Simulation summary

PET-OMat-S (machine-learned potential) run on ZnCr₂ (space group No. 139) (remark: not the ground state) finished: lowest q = 0 optical phonon frequency ν_opt (minus sign if imaginary) = 135.9 cm^-1
DFT-PBEsol run on NaLiBe2Sb2 (space group P-3m1) finished: lowest q = 0 optical phonon frequency ν_opt (minus sign if imaginary) = 50.60 cm^-1, relative permittivity ε_r (electronic contribution, averaged over directions) = 10.82, static refractive index n(0) averaged over directions = 3.289
DFT-PBEsol run on In6N2P3As (space group P3m1) finished: lowest q = 0 optical phonon frequency ν_opt (minus sign if imaginary) = 29.67 cm^-1
PET-OMat-S+D3(BJ) (machine-learned potential) run on tetradymite-type Bi2Te2Se (space group R-3m), +3% uniaxial strain along [1-100], other dimensions held finished: lowest q = 0 optical phonon frequency ν_opt (minus sign if imaginary) = 36.04 cm^-1
DFT-r2SCAN run on NiCaN (space group No. 131) finished: lowest q = 0 optical phonon frequency ν_opt (minus sign if imaginary) = 74.16 cm^-1
PET-OMat-S (machine-learned potential) run on Sr2AgAuO4 (space group C2/m), -0.5% biaxial strain in the (100) plane finished: lowest q = 0 optical phonon frequency ν_opt (minus sign if imaginary) = 50.67 cm^-1
rVV10 run on L12 FeCu3 (space group Pm-3m) (remark: not the ground state) finished: lowest q = 0 optical phonon frequency ν_opt (minus sign if imaginary) = 156.2 cm^-1
LDA+U run on Ga₂CuAgO₄ (space group No. 187) finished: lowest q = 0 optical phonon frequency ν_opt (minus sign if imaginary) = 43.21 cm^-1
EAM (force field) run on Mo₈Ta (space group No. 139), at p = 3 GPa finished: lowest q = 0 optical phonon frequency ν_opt (minus sign if imaginary) = 114.2 cm^-1
DFT-HSE06 run on Na₂K₄AsP (space group No. 187) finished: lowest q = 0 optical phonon frequency ν_opt (minus sign if imaginary) = 61.59 cm^-1
PET-OMat-S (machine-learned potential) run on NiLaY₂ (space group No. 99) finished: lowest q = 0 optical phonon frequency ν_opt (minus sign if imaginary) = 58.60 cm^-1
DFT-HSE06 run on GaZn₂AgSe₄ (space group No. 121), uniaxial [110] strain of +1.2% finished: lowest q = 0 optical phonon frequency ν_opt (minus sign if imaginary) = 48.86 cm^-1